| compound | symmetry | system | functional | remark | result | experiment |
|---|---|---|---|---|---|---|
| NbAg2 | I4/mmm | at a pressure of 9 GPa | WC | - | density of states within about 0.2 eV of the Fermi level 0.647 states/eV per atom; mean Fermi velocity 5.779 10⁵ m/s | - |
| TaMo3N4 | C2/m | - | PET-OMAD-S (machine-learned potential) | - | volume 10.0 Å³ per atom | - |
| KLaZr2O6 | P4/mmm | - | PBE | - | formation energy -3.21 eV per atom | - |
| AgCoO2 | R-3m | [0001]–[11-20] shear strain: +1.5% | HSE06 | doubtful: the step to a band edge, which was taken from another method's bands, may not hold here | calculated band gap 2.72 eV | - |
| ordered Ga0.5Al0.5Sb | P-4m2 | (001)-plane biaxial strain: -1% | RPBE | - | energy relative to the unstrained cell 1.524 meV/atom; mean in-plane stress, positive in tension -0.793 GPa | - |
| α-MoSi2 | I4/mmm | - | PBEsol | - | lattice constant a 3.194 Å; lattice constant c 7.829 Å; density 6.325 g/cm³; mean distance to the nearest neighbour 2.590 Å; shortest distance from Mo to its first shell of neighbours 2.602 Å; longest distance from Mo to its first shell of neighbours 2.623 Å | a = 3.2, c = 7.8 Å (tetragonal), density = 6.28 g/cm³ (tetragonal MoSi2 type) |
| MnNiAl4 | I4/mmm | - | SevenNet-0 (machine-learned potential) | - | bulk modulus 126 GPa | - |
| Zr2CSn MAX phase | P63/mmc | +0.75% biaxial strain in the (0001) plane | PET-OMat-S (machine-learned potential) | - | volume 18.4 Å³ per atom | - |
| TiNb | R-3m | - | LDA | doubtful: it includes the strain energy of another functional's geometry | formation energy 0.21 eV per atom | - |
| LaGdO2Se | P3m1 | - | HSE06 | - | calculated band gap 3.35 eV | - |
| Cd2InVO6 | C2/m | -1% uniaxial strain parallel to [001] | PBEsol | - | longest distance from In to its first shell of neighbours 2.210 Å; mean transverse strain 0.388 % | - |
| phosgenite-type Pb2CO3Br2 | - | at a pressure of 5 GPa | PBEsol | - | hole mass (harmonic mean over directions) 0.690 m_e | - |